First-principles data

Formula; Symmetry; System; Functional; Remark; Result
epsilon-Au₃In; -; under biaxial strain of +1.5% in the (001) plane, other dimensions fixed; HSE06; doubtful; strain energy 6.805 meV/atom
VPt; P4/mmm; -1% biaxial strain in the (001) plane; r2SCAN; -; "density of electronic states g(E) within roughly 0.2 eV on either side of the Fermi level 0.610 states/eV per atom; Fermi-surface average of vF 5.071 10⁵ m/s; strain energy 4.889 meV/atom; direction-averaged in-plane stress σip (positive for tension) -5.694 GPa"
PbSnSeTe; Amm2; +1% biaxial strain in the (010) plane; rev-vdW-DF2; -; "strain energy 0.802 meV/atom; direction-averaged in-plane stress σip (positive for tension) 0.479 GPa"
tetragonal AgBiF₄; P4/mmm; -; r2SCAN; doubtful; harmonic average of the effective mass of holes over crystal directions 5.565 mₑ
LaTeCl; P63mc; -; PET-OMAD-S+D3(BJ) (machine-learned potential); -; B0 51 GPa
orthorhombic SnGeSi₂O₈; Cmmm; -; optB88-vdW; -; atomic volume 9.5 Å3/atom
tetragonal GeC; P4₂/mnm; -; HSE06; -; "theoretical density 5.645 g/cc; mean distance to the closest neighbouring atom 1.949 Å; length of lattice vector a 5.563 Å; c 3.218 Å; average of the 4 shortest interatomic distances from the Ge site 1.976 Å"
monoclinic InAg₄Sn; C2/m; -; WC; -; density of electronic states g(E) within roughly 0.2 eV on either side of the Fermi level 0.290 states/eV per atom
tetragonal ZnAl₂Se₄; I4̄2m; -; r2SCAN+rVV10; -; E_f -0.97 eV/atom
rhombohedral Ti₂PtNiGe₂; R3m; [0001] axis strained uniaxially by -2%; SevenNet-l3i5 (machine-learned potential); -; "strain energy 3.042 meV/atom; uniaxial stress σ (positive in tension) -2.939 GPa"
monoclinic C₂H₆Zn; P2₁/c; at 0.5 gigapascals; r2SCAN+D3(BJ); -; atomic volume 8.9 Å3/atom
monoclinic SbGaTe₃; P2₁/m; -; MACE-MPA-0+D3(BJ) (machine-learned potential); -; "G_Hill 9.96 GPa; aggregate Young's modulus Y (VRH) 27.03 GPa; Poisson's ratio (Voigt–Reuss–Hill average) 0.357"
Nb2WMo; Pmmm; -; PET-OMAD-S (machine-learned potential); without LO-TO splitting; highest optical phonon frequency at Γ 264 cm-1
KRbMg2Ag2Te4; C222; -; SevenNet-l3i5+D3(BJ) (machine-learned potential); -; "G_Hill 8.79 GPa; aggregate Young's modulus Y (VRH) 23.46 GPa; maximum zone-centre phonon frequency ω_max of the modelled cell 235.7 cm-1; mixing energy relative to RbMgAgTe₂ and KMgAgTe₂ in the I4̄m2 structure 0.823 meV/atom; Poisson's ratio (Voigt–Reuss–Hill average) 0.334; longitudinal acoustic velocity (polycrystalline average) 2.668 km s⁻¹"
Y2Ag2Te3Se; Cm; -; PBEsol; doubtful; "⟨ε∞⟩ 11.68; static refractive index n(0) averaged over directions 3.418"
MgZnCuInS4; I-4; +2.25% shear strain between [001] and [110]; PBEsol; without LO-TO splitting; highest optical phonon frequency at Γ 350 cm-1